DFT results

* LiLa2IrO6 (P21/c), (011) surface, ending in 2 Li over O: r²SCAN E_vac − EF 2.9 eV
* ordered Hf0.5Zr0.5O2 (Pc), hydrogen–strontium complex (H_{i}–Sr_{Hf}), ordered alloy phase: r²SCAN (remark: the host may rearrange around Sr_Hf–H_i(+1)) metastable trap level Et − Ev (+1/0) 0.29 eV